First-principles data

| compound | system | method | remark | result |
|---|---|---|---|---|
| amorphous Ga2O3 | O atom (bonded to 3 Ga; 3.76 Å from the defect) at an O vacancy (charge 0; the missing O was bonded to 4 Ga; nearest metals Ga at 2.0 Å, Ga at 2.1 Å, Ga at 2.3 Å, Ga at 2.3 Å and Ga at 3.1 Å) | HSE06 on r2SCAN geometries | such values missed their lab check; a learned potential made the glass | ¹⁷O quadrupolar coupling constant C_Q 4.80 MHz |
| amorphous In2O3 | O atom (bonded to 4 In; 2.71 Å from the defect) at interstitial H (charge -1; as a hydroxyl; nearest metals In at 2.3 Å, In at 2.6 Å, In at 2.7 Å, In at 2.9 Å and In at 3.0 Å) | LAK on r2SCAN geometries | such values missed their lab check; a learned potential made the glass; metals trap two of the electrons, and in HSE06 such forms are almost never as stable as charge +1; includes a lasting rearrangement of the glass | ¹⁷O quadrupolar coupling constant C_Q -2.24 MHz |
| non-crystalline In-Ga oxide of metal composition In:Ga = 3:1 | O atom (bonded to 3 In; to 4 In without the defect; 2.68 Å from the defect) at an O vacancy (charge 0; the missing O was bonded to 4 In; nearest metals In at 1.7 Å, In at 2.2 Å, In at 2.4 Å, In at 2.8 Å and In at 3.3 Å) | HSE06 on r2SCAN geometries | such values missed their lab check; a learned potential made the glass; it may ionize in a larger cell | ¹⁷O quadrupolar coupling constant C_Q 3.34 MHz |
| non-crystalline In-Ga oxide of metal composition In:Ga = 1:5 | O atom (bonded to 3 Ga at 1.86 to 1.90 Å), pristine structure from quench run 6 | r2SCAN with semicore states | such values missed their lab check; a learned potential made the glass | ¹⁷O quadrupolar coupling constant C_Q 5.07 MHz |
| non-crystalline In-Zn oxide of metal composition In:Zn = 5:1 | O atom (bonded to 3 In and 1 Zn at 2.08 to 2.17 Å), pristine structure from quench run 4 | LAK on r2SCAN geometries | such values missed their lab check; a learned potential made the glass | ¹⁷O quadrupolar coupling constant C_Q 2.57 MHz |
| amorphous In-Zn oxide (In:Zn = 1:3) | O atom (bonded to 1 In and 3 Zn at 1.95 to 2.08 Å) (the higher in coupling of 2 such), defect-free, quenched sample 5 | LAK on r2SCAN geometries | such values missed their lab check; a learned potential made the glass | ¹⁷O quadrupolar coupling constant C_Q 2.05 MHz |
| non-crystalline Ga-Zn oxide of metal composition Ga:Zn = 2:1 | O atom (bonded to 1 Ga and 2 Zn; 2.74 Å from the defect) at an O vacancy with one H 4.1 Å away (charge -1; as H on metal; the missing O was bonded to 2 Ga and 1 Zn; the metals nearest to the vacant site are Zn at 1.3 Å, Ga at 1.4 Å, Ga at 2.5 Å, Ga at 3.3 Å and Ga at 3.7 Å) | LAK on r2SCAN geometries | such values missed their lab check; a learned potential made the glass; metals trap two of the electrons; includes a lasting rearrangement of the glass | ¹⁷O quadrupolar coupling constant C_Q 4.71 MHz |
| non-crystalline In-Ga oxide of metal composition In:Ga = 1:1 | O atom (bonded to 1 In and 2 Ga; 3.58 Å from the defect) at an O vacancy (charge +2; the missing O was bonded to 1 In and 2 Ga; nearest metals Ga at 1.8 Å, In at 1.9 Å, Ga at 2.9 Å, Ga at 3.2 Å and In at 3.7 Å) | DFT-r2SCAN | such values missed their lab check; a learned potential made the glass | ¹⁷O quadrupolar coupling constant C_Q 4.22 MHz; electric field gradient asymmetry parameter 0.45 |
| amorphous In-Ga-Zn oxide (In:Ga:Zn = 2:1:3) | O atom (bonded to 2 In and 1 Zn; 3.71 Å from the defect) at an O vacancy holding one H (charge -1; as H on metal; the missing O was bonded to 2 In and 2 Zn; nearest metals In at 1.4 Å, In at 2.3 Å, Zn at 2.4 Å, Zn at 3.1 Å and Zn at 3.1 Å) | DFT-r2SCAN | such values missed their lab check; a learned potential made the glass; it may ionize in a larger cell; metals trap two of the electrons, and in HSE06 such forms are almost never as stable as charge +1 | ¹⁷O quadrupolar coupling constant C_Q 4.97 MHz; electric field gradient asymmetry parameter 0.11 |
| non-crystalline In-Zn oxide of metal composition In:Zn = 1:2 | O atom (bonded to 4 Zn at 1.88 to 2.12 Å), pristine structure from quench run 3 | LAK on r2SCAN geometries | such values missed their lab check; a learned potential made the glass | ¹⁷O quadrupolar coupling constant C_Q 1.98 MHz |
| amorphous InGaZnO4 | O atom (bonded to 2 In and 2 Zn; 3.32 Å from the defect) at interstitial H (charge +1; as a hydroxyl; nearest metals In at 2.5 Å, Zn at 2.5 Å, Zn at 2.5 Å, Ga at 2.8 Å and Zn at 3.1 Å) | HSE06 on r2SCAN geometries | such values missed their lab check; a learned potential made the glass | ¹⁷O quadrupolar coupling constant C_Q 0.81 MHz |
| amorphous InGaZnO_x (In/Ga/Zn molar ratio 5/1/6) | O atom (bonded to 3 In; 2.71 Å from the defect) at an O vacancy holding one H (charge +1; as H on metal; the missing O was bonded to 3 In; nearest metals In at 2.1 Å, In at 2.3 Å, In at 2.5 Å, Zn at 3.4 Å and In at 3.5 Å) | LAK on r2SCAN geometries | such values missed their lab check; a learned potential made the glass | ¹⁷O quadrupolar coupling constant C_Q 2.79 MHz |
| amorphous In-Ga-Zn oxide (In:Ga:Zn = 3:2:1) | O atom (bonded to 2 In and 1 Ga; 3.13 Å from the defect) at interstitial H (charge -1; as H on metal; nearest metals In at 1.8 Å, Ga at 2.4 Å, Ga at 2.9 Å, In at 2.9 Å and Zn at 3.0 Å) | HSE06 on r2SCAN geometries | such values missed their lab check; a learned potential made the glass; usually not the lowest form at this charge | ¹⁷O quadrupolar coupling constant C_Q 5.72 MHz |
| non-crystalline In-Zn oxide of metal composition In:Zn = 2:1 | O atom (bonded to 2 In and 2 Zn; 2.90 Å from the defect) at interstitial H (charge -1; as H on metal; nearest metals Zn at 1.7 Å, In at 2.1 Å, In at 3.0 Å, Zn at 3.3 Å and In at 3.9 Å) | HSE06 on r2SCAN geometries | such values missed their lab check; a learned potential made the glass; usually not the lowest form at this charge | ¹⁷O quadrupolar coupling constant C_Q 1.32 MHz |
| non-crystalline In-Zn oxide of metal composition In:Zn = 1:5 | O atom (bonded to 1 In and 3 Zn; 2.59 Å from the defect) at interstitial H (charge -1; as H on metal; nearest metals Zn at 1.7 Å, In at 1.9 Å, In at 2.8 Å, Zn at 2.8 Å and Zn at 2.9 Å) | HSE06 on r2SCAN geometries | such values missed their lab check; a learned potential made the glass; usually not the lowest form at this charge; the sign means little, as η is near 1 | ¹⁷O quadrupolar coupling constant C_Q -3.24 MHz |
| amorphous InGaZnO_x (In/Ga/Zn molar ratio 5/1/3) | O atom (bonded to 3 In and 1 Zn at 2.12 to 2.48 Å), pristine structure from quench run 6 | r2SCAN with semicore states | such values missed their lab check; a learned potential made the glass | ¹⁷O quadrupolar coupling constant C_Q 2.95 MHz |
| amorphous InGaZnO_x (In/Ga/Zn molar ratio 4/1/1) | O atom (bonded to 3 In, 1 Ga and 1 Zn; to 3 In and 1 Zn without the defect; 3.27 Å from the defect) at interstitial H (charge +1; as a hydroxyl; nearest metals Ga at 2.7 Å, In at 2.7 Å, In at 2.8 Å, In at 2.9 Å and In at 3.0 Å) | DFT-r2SCAN | such values missed their lab check; a learned potential made the glass; includes a lasting rearrangement of the glass | ¹⁷O quadrupolar coupling constant C_Q 3.09 MHz; electric field gradient asymmetry parameter 0.22 |
| amorphous In-Ga-Zn oxide (In:Ga:Zn = 1:1:2) | O atom (bonded to 1 In, 1 Ga and 2 Zn; 2.74 Å from the defect) at an O vacancy holding one H (charge -1; as H on metal; the missing O was bonded to 2 In and 2 Zn; nearest metals Zn at 1.7 Å, Zn at 2.0 Å, In at 2.1 Å, In at 2.1 Å and In at 3.1 Å) | LAK on r2SCAN geometries | such values missed their lab check; a learned potential made the glass; it may ionize in a larger cell; metals trap two of the electrons, and in HSE06 such forms are almost never as stable as charge +1 | ¹⁷O quadrupolar coupling constant C_Q -3.30 MHz |
| amorphous Ga-Zn oxide (Ga:Zn = 1:2) | O atom (bonded to 1 Ga and 2 Zn; 2.77 Å from the defect) at an O vacancy with one H 4.0 Å away (charge -1; as H on metal; the missing O was bonded to 1 Ga and 2 Zn; the metals nearest to the vacant site are Zn at 1.4 Å, Zn at 1.7 Å, Ga at 2.1 Å, Ga at 3.1 Å and Zn at 3.2 Å) | HSE06 on r2SCAN geometries | such values missed their lab check; a learned potential made the glass; metals trap two of the electrons, and in HSE06 such forms are almost never as stable as charge +1 | ¹⁷O quadrupolar coupling constant C_Q -3.01 MHz |
| amorphous Ga-Zn oxide (Ga:Zn = 5:1) | O atom (bonded to 2 Ga and 1 Zn at 1.82 to 1.88 Å), defect-free, quenched sample 7 | LAK on r2SCAN geometries | such values missed their lab check; a learned potential made the glass | ¹⁷O quadrupolar coupling constant C_Q 5.61 MHz |
| non-crystalline In-Ga oxide of metal composition In:Ga = 2:1 | O atom (bonded to 4 In; 2.82 Å from the defect) at an O vacancy holding one H (charge -1; as H on metal; the missing O was bonded to 2 In and 2 Ga; nearest metals In at 1.9 Å, Ga at 1.9 Å, Ga at 2.1 Å, In at 2.6 Å and Ga at 3.5 Å) | DFT-r2SCAN | such values missed their lab check; a learned potential made the glass; metals trap two of the electrons, and in HSE06 such forms are almost never as stable as charge +1 | ¹⁷O quadrupolar coupling constant C_Q -2.06 MHz; electric field gradient asymmetry parameter 0.45 |
| amorphous InGaZnO_x (In/Ga/Zn molar ratio 2/3/1) | O atom (bonded to 2 In, 1 Ga and 1 Zn; 3.89 Å from the defect) at interstitial H (charge +1; as a hydroxyl; nearest metals Zn at 2.5 Å, In at 2.7 Å, Zn at 2.7 Å, In at 2.8 Å and Ga at 3.1 Å) | HSE06 on r2SCAN geometries | such values missed their lab check; a learned potential made the glass; includes a lasting rearrangement of the glass | ¹⁷O quadrupolar coupling constant C_Q 3.82 MHz |
| amorphous InGaZnO_x (In/Ga/Zn molar ratio 10/1/1) | O atom (bonded to 3 In and 1 Zn; 3.68 Å from the defect) at interstitial H (charge +1; as a hydroxyl; nearest metals In at 2.8 Å, Zn at 2.8 Å, In at 2.9 Å, Ga at 3.4 Å and In at 3.7 Å) | HSE06 on r2SCAN geometries | such values missed their lab check; a learned potential made the glass; includes a lasting rearrangement of the glass | ¹⁷O quadrupolar coupling constant C_Q 1.65 MHz |
| non-crystalline In-Zn oxide of metal composition In:Zn = 1:1 | O atom (bonded to 1 In and 3 Zn; 3.22 Å from the defect) at an O vacancy (charge 0; the missing O was bonded to 2 In and 2 Zn; nearest metals Zn at 1.7 Å, In at 1.8 Å, In at 2.1 Å, Zn at 2.3 Å and Zn at 3.0 Å) | HSE06 on r2SCAN geometries | such values missed their lab check; a learned potential made the glass | ¹⁷O quadrupolar coupling constant C_Q 2.64 MHz |
| amorphous InGaZnO_x (In/Ga/Zn molar ratio 1/3/6) | O atom (neighbours Zn at 1.87 Å (which has 4 O), Zn at 1.97 Å (4 O), Zn at 2.03 Å (4 O), In at 2.23 Å (5 O); 3.72 Å from the defect) at an O vacancy (charge +2; the missing O was bonded to 1 In and 3 Zn; nearest metals Zn at 2.0 Å, Zn at 2.0 Å, In at 2.4 Å, Zn at 2.5 Å and Zn at 2.9 Å) | LAK on r2SCAN geometries | such values missed their lab check; a learned potential made the glass | ¹⁷O quadrupolar coupling constant C_Q 2.23 MHz; electric field gradient asymmetry parameter 0.76 |
| non-crystalline In-Ga oxide of metal composition In:Ga = 1:2 | O atom (bonded to 1 In and 2 Ga; 3.17 Å from the defect) at interstitial H (charge -1; as H on metal; nearest metals Ga at 1.6 Å, In at 1.9 Å, Ga at 2.9 Å, Ga at 3.3 Å and In at 3.6 Å) | DFT-r2SCAN | such values missed their lab check; a learned potential made the glass; usually not the lowest form at this charge; the sign means little, as η is near 1 | ¹⁷O quadrupolar coupling constant C_Q -3.78 MHz; electric field gradient asymmetry parameter 0.96 |
| amorphous InGaZnO_x (In/Ga/Zn molar ratio 1/4/1) | O atom (bonded to 3 Ga; 3.69 Å from the defect) at interstitial H (charge +1; as a hydroxyl; nearest metals Ga at 2.4 Å, Ga at 2.6 Å, In at 2.6 Å, Zn at 2.8 Å and In at 3.3 Å) | DFT-r2SCAN | such values missed their lab check; a learned potential made the glass; includes a lasting rearrangement of the glass; the sign means little, as η is near 1 | ¹⁷O quadrupolar coupling constant C_Q 6.19 MHz; electric field gradient asymmetry parameter 0.92 |
| amorphous In-Ga-Zn oxide (In:Ga:Zn = 3:1:1) | O atom (bonded to 3 In; 2.96 Å from the defect) at an O vacancy holding one H (charge +1; as H on metal; the missing O was bonded to 2 In and 2 Zn; nearest metals Zn at 1.7 Å, Zn at 1.8 Å, In at 2.5 Å, In at 2.7 Å and Zn at 3.6 Å) | DFT-r2SCAN | such values missed their lab check; a learned potential made the glass | ¹⁷O quadrupolar coupling constant C_Q 5.24 MHz; electric field gradient asymmetry parameter 0.69 |
| amorphous InGaZnO_x (In/Ga/Zn molar ratio 1/2/1) | O atom (neighbours Zn at 1.87 Å (which has 4 O), Ga at 1.90 Å (3 O), In at 2.04 Å (5 O); 3.27 Å from the defect) at an O vacancy (charge 0; the missing O was bonded to 2 Ga and 1 Zn; nearest metals Zn at 1.6 Å, Ga at 1.7 Å, Ga at 2.3 Å, Ga at 2.8 Å and Zn at 3.7 Å) | HSE06 on r2SCAN geometries | such values missed their lab check; a learned potential made the glass | ¹⁷O quadrupolar coupling constant C_Q 6.32 MHz; electric field gradient asymmetry parameter 0.45 |